DFT results

CsGa₂S₄Tl (C2/c) by r2SCAN → shear modulus 11 GPa, Young's modulus 29 GPa
Bi₂NiO₄ (P4/ncc) by r2SCAN+rVV10 → shear modulus 36 GPa, Young's modulus 93 GPa
trititanium pentoxide (C2/m) by r2SCAN → shear modulus 95 GPa, Young's modulus 245 GPa
Rb2UBr6 (P21/c) by r2SCAN+U → shear modulus 3 GPa, Young's modulus 7 GPa
CaLiLu₃₁O₄₆ (P1) by r2SCAN → shear modulus 70 GPa, Young's modulus 183 GPa
L10 GaMn by r2SCAN → shear modulus 67 GPa, Young's modulus 165 GPa
BeMgTe₄Zn₂ (I-42m) by r2SCAN+rVV10 → shear modulus 24 GPa, Young's modulus 62 GPa
Mo₃O₁₂V₂ (C2/c) by r2SCAN+U → shear modulus 27 GPa, Young's modulus 69 GPa